DFT results

At the r2SCAN+U level, MnFeO₄B in Pnma shows an electrons per atom (filled shells, O 2p) of 5.1 and a band centre from the valence band top (filled shells, O 2p) of -4.71 eV.

At the r2SCAN+U level, PtNiLi₄O₆ in C2 shows an electrons per atom (filled shells, Ni 3d) of 8.0, a band centre from the valence band top (filled shells, Ni 3d) of -4.12 eV, an electrons per atom (filled shells, Pt 5d) of 7.6, a band centre from the valence band top (filled shells, Pt 5d) of -3.83 eV, an electrons per atom (filled shells, O 2p) of 5.0 and a band centre from the valence band top (filled shells, O 2p) of -3.33 eV.